Computed values

Compound & Symmetry & System & Method & Remark & Result \\
\hline
β-Si3N4 & - & silicon-site palladium, lowest-energy configuration for each charge state & DD-r2SCAN & the spin is unsure; not checked against measurements & relaxation volume (charge -1, Fermi level at the valence band top) 11.7 Å³; relaxation volume (charge -1, Fermi level at the conduction band bottom) 9.4 Å³ \\
4H-SiC & P63mc & O on C's site next to O on C's site, in its lowest form at each charge & r²SCAN & not checked against measurements & relaxation volume (charge +2, Fermi level at the valence band top) 1.5 Å³; relaxation volume (charge +2, Fermi level at the conduction band bottom) 2.2 Å³; slope of the formation energy with tensile biaxial strain in the (001) plane (charge +2, Fermi level at the valence band top) -151 meV/%; slope of the formation energy with tensile strain under uniaxial stress along [100] (charge +2, Fermi level at the valence band top, minimum over orientations) -232 meV/%; slope of the formation energy with tensile strain under uniaxial stress along [100] (charge +2, Fermi level at the valence band top, maximum over orientations) 74 meV/% \\
wurtzite GaN & P63mc & Be on Ga's site next to a vacancy of Ga, in the lowest form on its migration path & GGA-PBEsol & the pair may not be bound; a rival form or path lies close; not checked against measurements & relaxation volume (charge -4, Fermi level at the valence band top) -1.8 Å³; relaxation volume (charge -4, Fermi level at the conduction band bottom) -24.2 Å³ \\
α-Ti & - & aluminum-vacancy complex, lowest-energy structure on the migration pathway & r²SCAN & a rival form or path lies close; the same calculation in PBEsol missed its lab check & relaxation volume -8.7 Å³ \\
ScAl3 & Pm-3m & phosphorus at an interstitial site & r²SCAN & a host atom left its site as it relaxed & relaxation volume (216-site supercell) 21.2 Å³; distance from the defect atom to the nearest Al atom 2.25 Å \\
C54 TiSi2 & - & titanium-site rhenium & r²SCAN & not checked against measurements & relaxation volume -5.8 Å³; slope of the formation energy with tensile biaxial strain in the (001) plane 87 meV/%; slope of the formation energy with tensile strain under uniaxial stress along [100] 43 meV/% \\
ZnO & - & zinc-site titanium complexed with the zinc vacancy, lowest-energy structure on the migration pathway & r²SCAN & a rival form or path lies close; not checked against measurements & relaxation volume (charge 0) 2.7 Å³ \\
monoclinic Ga2O3 & - & platinum at an interstitial site, lowest-energy structure on the migration pathway & GGA-PBEsol & a rival form or path lies close; not checked against measurements & relaxation volume (charge +2, Fermi level at the valence band top) 18.4 Å³; relaxation volume (charge +2, Fermi level at the conduction band bottom) 33.0 Å³ \\
MgO & Fm-3m & Ag on Mg's site, in its lowest form at each charge & DD-r2SCAN & not checked against measurements & relaxation volume (charge -1, Fermi level at the valence band top) 11.9 Å³; relaxation volume (charge -1, Fermi level at the conduction band bottom) 1.5 Å³; slope of the formation energy with tensile biaxial strain in the (001) plane (charge -1, Fermi level at the valence band top) -188 meV/%; slope of the formation energy with tensile strain under uniaxial stress along [110] (charge -1, Fermi level at the valence band top) -88 meV/% \\
ZnGaInO4 & P2/m & indium-site tungsten complexed with fluorine at an interstitial site, ordered cation distribution, stable (not metastable) configuration for each charge state & r²SCAN & not checked against measurements & relaxation volume (charge +1, Fermi level at the valence band top) 7.6 Å³; relaxation volume (charge +1, Fermi level at the conduction band bottom) 10.7 Å³ \\
AlIr & Pm-3m & chlorine at an interstitial site & r²SCAN & - & relaxation volume (216-site supercell) 27.7 Å³; distance from the defect atom to the nearest Al atom 2.09 Å; Bader charge of the Cl defect atom -1.02 e \\
zinc-blende GaP & F-43m & Cu on Ga's site, in its lowest form at each charge & r²SCAN & not checked against measurements & relaxation volume (charge -2, Fermi level at the valence band top) -5.7 Å³; relaxation volume (charge -2, Fermi level at the conduction band bottom) 0.4 Å³; slope of the formation energy with tensile biaxial strain in the (001) plane (charge -2, Fermi level at the valence band top) 36 meV/%; slope of the formation energy with tensile strain under uniaxial stress along [110] (charge -2, Fermi level at the valence band top) 18 meV/% \\
alpha-Al2O3 & - & aluminum-site ruthenium, lowest-energy configuration for each charge state & DD-r2SCAN & not checked against measurements & relaxation volume (charge 0) 6.5 Å³ \\
Nb & Im-3m & sulfur at an interstitial site & r²SCAN & - & relaxation volume (216-site supercell) 19.7 Å³; distance from the defect atom to the nearest Nb atom 2.27 Å; Bader charge of the S defect atom -1.60 e \\
α-quartz SiO2 & P3_221 & oxygen-site carbon complexed with fluorine at an interstitial site, lowest-energy configuration for each charge state & r²SCAN & not checked against measurements & relaxation volume (charge 0) 18.5 Å³ \\
zinc-blende Si0.5Ge0.5 & - & silicon-site platinum, atomically ordered alloy, global-minimum geometry for each charge state q & HSE & the same atoms are lower as another defect; the spin is unsure; not checked against measurements & relaxation volume (charge 0) 0.6 Å³; slope of the formation energy with tensile biaxial strain in the (001) plane (charge 0, minimum over orientations) -80 meV/%; slope of the formation energy with tensile biaxial strain in the (001) plane (charge 0, maximum over orientations) 148 meV/%; slope of the formation energy with tensile strain under uniaxial stress along [110] (charge 0, minimum over orientations) -39 meV/%; slope of the formation energy with tensile strain under uniaxial stress along [110] (charge 0, maximum over orientations) 71 meV/% \\
monoclinic HfO2 & - & gold at an interstitial site, lowest-energy structure on the migration pathway & HSE & a rival form or path lies close; not checked against measurements & relaxation volume (charge +3, Fermi level at the valence band top) 14.5 Å³; relaxation volume (charge +3, Fermi level at the conduction band bottom) 14.7 Å³ \\
tetragonal rutile SnO2 & - & tin-site aluminum, lowest-energy configuration for each charge state & DD-r2SCAN & not checked against measurements & relaxation volume (charge +1, Fermi level at the valence band top) -4.8 Å³; relaxation volume (charge +1, Fermi level at the conduction band bottom) 3.8 Å³ \\
Ir & - & rhodium on a lattice site & RPBE & the same calculation in PBEsol missed its lab check & relaxation volume -0.4 Å³; slope of the formation energy with tensile biaxial strain in the (111) plane 14 meV/%; slope of the formation energy with tensile strain under uniaxial stress along [100] 4 meV/% \\
rock-salt TiC & - & titanium-site scandium & RPBE & not checked against measurements & relaxation volume 4.4 Å³; slope of the formation energy with tensile biaxial strain in the (001) plane -98 meV/%; slope of the formation energy with tensile strain under uniaxial stress along [100] -39 meV/% \\
monoclinic ZrO2 & P2_1/c & oxygen-site chlorine complexed with the oxygen vacancy, lowest-energy configuration for each charge state & r²SCAN & not checked against measurements & relaxation volume (charge +1, Fermi level at the valence band top) 12.3 Å³; relaxation volume (charge +1, Fermi level at the conduction band bottom) 12.5 Å³; slope of the formation energy with tensile biaxial strain in the (001) plane (charge +1, Fermi level at the valence band top) -39 meV/%; slope of the formation energy with tensile strain under uniaxial stress along [100] (charge +1, Fermi level at the valence band top) -79 meV/% \\
Al & Fm-3m & tin on a lattice site & r²SCAN & - & relaxation volume (216-site supercell) 11.5 Å³; distance from the defect atom to the nearest Al atom 2.91 Å \\
Mo & Im-3m & osmium on a lattice site & r²SCAN & - & relaxation volume (216-site supercell) -1.5 Å³; distance from the defect atom to the nearest Mo atom 2.74 Å; Bader charge of the Os defect atom -1.22 e \\
MnP-type NiSi & Pnma & silicon-site gallium & RPBE & not checked against measurements & relaxation volume 3.0 Å³; slope of the formation energy with tensile biaxial strain in the (001) plane -13 meV/%; slope of the formation energy with tensile strain under uniaxial stress along [100] -18 meV/% \\
CuAl & C2/m & off-center H on Cu's site, the 2a Cu site, cell with β = 125° & r²SCAN & - & relaxation volume (240-site supercell) -0.7 Å³; distance from the defect atom to the nearest Al atom 1.68 Å; displacement of the H defect atom from the center of its site 1.41 Å; Bader charge of the H defect atom -0.86 e \\
Ta & Im-3m & antimony on a lattice site & r²SCAN & - & relaxation volume (216-site supercell) 2.7 Å³; distance from the defect atom to the nearest Ta atom 2.94 Å; Bader charge of the Sb defect atom -1.02 e \\
hafnon (HfSiO4) & - & silicon-site phosphorus complexed with hydrogen at an interstitial site, lowest-energy configuration for each charge state & DD-r2SCAN & not checked against measurements & relaxation volume (charge -2, Fermi level at the valence band top) 6.9 Å³; relaxation volume (charge -2, Fermi level at the conduction band bottom) -0.9 Å³; slope of the formation energy with tensile biaxial strain in the (001) plane (charge -2, Fermi level at the valence band top) 3 meV/%; slope of the formation energy with tensile strain under uniaxial stress along [100] (charge -2, Fermi level at the valence band top, minimum over orientations) -9 meV/%; slope of the formation energy with tensile strain under uniaxial stress along [100] (charge -2, Fermi level at the valence band top, maximum over orientations) 11 meV/% \\
zinc-blende ZnS & - & sulfur-site oxygen complexed with the sulfur vacancy, lowest-energy structure on the migration pathway & r²SCAN & a rival form or path lies close; not checked against measurements & relaxation volume (charge 0) -37.4 Å³ \\
A-La2O3 & - & potassium at an interstitial site, lowest-energy structure on the migration pathway & r²SCAN & not checked against measurements & relaxation volume (charge +1, Fermi level at the valence band top) 13.4 Å³; relaxation volume (charge +1, Fermi level at the conduction band bottom) 13.7 Å³ \\
rhombohedral AlLaO3 & - & aluminum–oxygen divacancy, lowest-energy configuration for each charge state & DD-r2SCAN & rough, as the host's stress is far from linear; not checked against measurements & relaxation volume (charge -3, Fermi level at the valence band top) 6.7 Å³; relaxation volume (charge -3, Fermi level at the conduction band bottom) 10.7 Å³; slope of the formation energy with tensile biaxial strain in the (001) plane (charge -3, Fermi level at the valence band top) -109 meV/%; slope of the formation energy with tensile strain under uniaxial stress along [100] (charge -3, Fermi level at the valence band top, minimum over orientations) -99 meV/%; slope of the formation energy with tensile strain under uniaxial stress along [100] (charge -3, Fermi level at the valence band top, maximum over orientations) 13 meV/% \\
Si & - & antimony on a lattice site complexed with fluorine at an interstitial site, lowest-energy configuration for each charge state & r²SCAN & the pair may not be bound & relaxation volume (charge +2, Fermi level at the valence band top) 25.8 Å³; relaxation volume (charge +2, Fermi level at the conduction band bottom) 20.2 Å³; slope of the formation energy with tensile biaxial strain in the (001) plane (charge +2, Fermi level at the valence band top, minimum over orientations) -200 meV/%; slope of the formation energy with tensile biaxial strain in the (001) plane (charge +2, Fermi level at the valence band top, maximum over orientations) -193 meV/%; slope of the formation energy with tensile strain under uniaxial stress along [110] (charge +2, Fermi level at the valence band top, minimum over orientations) -138 meV/%; slope of the formation energy with tensile strain under uniaxial stress along [110] (charge +2, Fermi level at the valence band top, maximum over orientations) -48 meV/% \\
bixbyite In2O3 & Ia-3 & Hg on In's site, in its lowest form at each charge & DD-r2SCAN & not checked against measurements & relaxation volume (charge -1, Fermi level at the valence band top) 6.8 Å³; relaxation volume (charge -1, Fermi level at the conduction band bottom) 1.1 Å³; slope of the formation energy with tensile biaxial strain in the (001) plane (charge -1, Fermi level at the valence band top, minimum over orientations) -85 meV/%; slope of the formation energy with tensile biaxial strain in the (001) plane (charge -1, Fermi level at the valence band top, maximum over orientations) -66 meV/%; slope of the formation energy with tensile strain under uniaxial stress along [110] (charge -1, Fermi level at the valence band top, minimum over orientations) -35 meV/%; slope of the formation energy with tensile strain under uniaxial stress along [110] (charge -1, Fermi level at the valence band top, maximum over orientations) -11 meV/% \\